r²SCAN predicts that Sc$_2$Co$_3$Ir in R$\bar{3}$m has a mean Bader charge on scandium atoms of 1.54 e, a mean Bader charge on cobalt atoms of -0.44 e and a mean Bader charge on iridium atoms of -1.77 e.

r²SCAN gives Sn5O(PO4)6 in R-3 a mean Bader charge on tin atoms of 2.73 e, a mean Bader charge on phosphorus atoms of 3.91 e and a mean Bader charge on oxygen atoms of -1.48 e.